Calculated properties

1. adsorbate-free Co (0001) facet, surface Co atom (bonded to 9 Co, and to Cl and Mo of the adsorbate; level with the adsorbate-free surface's top heavy atom; one of 4 alike) beside reacted MoCl5 (split into Cl4Mo (on Co) and Cl (on Co)), coverage = 1.19/nm2: r²SCAN ΔSCF on r²SCAN+rVV10 geometries (remark: its lab check passed, but had no case like this; other products may be lower; about the mean of a spin-split line) Co 2p3/2 core-level shift with respect to the substrate line -0.27 eV, Co 2p3/2 initial-state shift vs. the substrate line -0.15 eV, Co 2p3/2 core-level shift from the substrate line (final-state part only) -0.12 eV
2. bare CoSi2(111), ending in a Si-Co-Si trilayer, Co atom (in C4CoO4; bonded to 4 C, and to Si of the surface; Co-C 1.75 to 2.02 Å, Co-surface Si 2.28 Å) of reacted Co2(CO)8 (split into 2 × C4CoO4 (on Co and Si)), coverage 0.91 per nm²: PBEsol ΔSCF on r²SCAN+rVV10 geometries (remark: its lab check passed, but had no case like this; other products may be lower; less sure for a transition metal in a compound) Co 2p3/2 core-level shift with respect to the substrate line 1.11 eV